Simulation summary

According to DFT (r2SCAN), GaPtTa6 (space group Pm-3) has a states at Fermi level with spin-orbit coupling of 1.04 per eV per atom.
At the DFT (r2SCAN) level, TiZr3Hf2N6 (space group C2/m) shows a states at Fermi level with spin-orbit coupling of 0.34 per eV per atom and a cohesive energy with spin-orbit coupling of 7.09 eV/atom.
According to DFT (r2SCAN), RuMn3Ta4 (space group Pmmm) has a states at Fermi level with spin-orbit coupling of 0.26 per eV per atom and a cohesive energy with spin-orbit coupling of 5.94 eV/atom.
At the DFT (r2SCAN) level, SnCu6Si (space group Pmm2) shows a states at Fermi level with spin-orbit coupling of 0.24 per eV per atom.
At the DFT (r2SCAN) level, Sc6PtAl5 (space group Cmmm) shows a states at Fermi level with spin-orbit coupling of 0.53 per eV per atom and a cohesive energy with spin-orbit coupling of 4.52 eV/atom.
At the DFT (r2SCAN) level, MoW2Ta3 (space group P4/mmm) shows a states at Fermi level with spin-orbit coupling of 0.74 per eV per atom.
According to DFT (r2SCAN), PbBiOsO6 (space group P-31c) has a states at Fermi level with spin-orbit coupling of 0.34 per eV per atom.
At the DFT (r2SCAN) level, TaSiP (space group P4/nmm) shows a states at Fermi level with spin-orbit coupling of 0.24 per eV per atom and a cohesive energy with spin-orbit coupling of 5.84 eV/atom.
At the DFT (r2SCAN) level, AlW6Ge (space group Pm-3) shows a states at Fermi level with spin-orbit coupling of 0.46 per eV per atom.
At the DFT (r2SCAN) level, BaPt3Si (space group P4mm) shows a states at Fermi level with spin-orbit coupling of 0.16 per eV per atom.
At the DFT (r2SCAN) level, Ba6Sr2Pt (space group Fm-3m) shows a states at Fermi level with spin-orbit coupling of 0.86 per eV per atom.
At the DFT (r2SCAN) level, TmPtIn (space group P-62m) shows a states at Fermi level with spin-orbit coupling of 0.67 per eV per atom.
According to r2SCAN+rVV10, Sn2Se3 (space group R-3m) has a states at Fermi level with spin-orbit coupling of 0.30 per eV per atom.
According to DFT (r2SCAN), DyOsB2 (space group Pnma) has a states at Fermi level with spin-orbit coupling of 0.31 per eV per atom.
According to DFT (r2SCAN), Pt6RhSc (space group P4/mmm) has a states at Fermi level with spin-orbit coupling of 1.02 per eV per atom and a cohesive energy with spin-orbit coupling of 5.53 eV/atom.
According to DFT (r2SCAN), Au3Sr (space group Pnma) has a states at Fermi level with spin-orbit coupling of 0.27 per eV per atom.